First-principles data

formula	case	theory	remark	⁶⁷Zn C_Q [MHz]
amorphous form of InGaZnO₄	Zn atom (bonded to 4 O; 3.87 Å from the defect) at an O vacancy holding two H (charge 0; as two H on metals; the missing O was bonded to 3 In and 1 Zn; nearest metals In at 1.8 Å, Zn at 2.0 Å, In at 2.2 Å, In at 2.6 Å and Ga at 3.5 Å)	LAK on r2SCAN geometries	such values missed their lab check; a learned potential made the glass; includes a lasting rearrangement of the glass	27.1